Simulation summary

* YScAlN3 (space group P3m1): PET-OMAD-S+D3(BJ) (machine-learned potential) (remark: without LO-TO splitting) highest phonon wavenumber at q = 0 (without LO–TO splitting) 690 cm^-1